{"compound": "BaMgAg", "space_group": "I4/mmm", "system": "(100) surface, 11.8 Å film", "method": "r²SCAN+SOC", "density of states within about 0.2 eV of the Fermi level [states/eV per atom]": 0.696}
{"compound": "(110) orthorhombic Sn2OFBr surface", "space_group": "Cmme", "system": "10.3-Å-thick slab", "method": "HISS", "remark": "doubtful: it includes the strain energy of another functional's geometry", "surface energy [J/m²]": 0.1}